DFT results

HSE06@PBE predicts that Na2TaSbO6 [R-3, #148] (at 9 GPa) has a calculated minimum direct band gap of 5.156 eV.

PBEsol predicts that SiCO4 [P2] (-2.4% biaxial strain in the (010) plane) has an a of 4.832 angstrom, a lattice constant b of 4.452 angstrom, a c lattice constant of 7.745 angstrom, a mass per unit volume of 3.113 g/cm³, a mean nearest-neighbour distance of 1.436 angstrom and a shortest center-to-vertex distance in the C coordination polyhedron of 1.355 angstrom.